Ga migration by the interstitial mechanism in IrO2 (P42/mnm) was studied in PBEsol on r2SCAN geometries (remark: not checked against measurements), where its migration barrier (along [001]) equals 0.28 eV, its migration barrier (in all three dimensions) equals 1.72 eV and its solution energy at the highest saddle (against bulk Ga) equals 2.73 eV.
Within optB86b-vdW on r2SCAN geometries, manganese diffusion by exchange with a vacancy in orthorhombic Si2 Ti1 (Cmcm, orthorhombic) (on the Ti site, paired with a V_Ti, axes a < c < b) (remark: not checked against measurements; an upper bound; activation energies built on it missed their lab check) is found to have a migration barrier (along [100]) of 4.27 eV, a upper bound on the migration barrier (within the (010) plane) of 4.77 eV, a upper bound on the migration barrier (in all three dimensions) of 6.46 eV and a top of the highest hop in which the guest moves (above the lowest guest-vacancy pair) of 3.17 eV.
Within RPBE on r2SCAN geometries, titanium diffusion by exchange with a vacancy in orthorhombic Si2 Zr1 (Cmcm, orthorhombic) (on Zr's site, paired with a Zr vacancy, axes c < a < b) (remark: not checked against measurements; activation energies built on it missed their lab check) is found to have a migration barrier (within the (010) plane) of 4.71 eV, a upper bound on the migration barrier (in all three dimensions) of 5.51 eV and a top of the highest hop in which the guest moves (above the lowest guest-vacancy pair) of 4.71 eV.
Interstitial beryllium (Be_i) diffusion in hexagonal Ti (P63/mmc, hexagonal) was studied in optB86b-vdW on r2SCAN geometries (remark: not checked against measurements; activation energies built on it missed their lab check), where its migration barrier (along [001]) equals 0.45 eV and its migration barrier (in all three dimensions) equals 0.50 eV.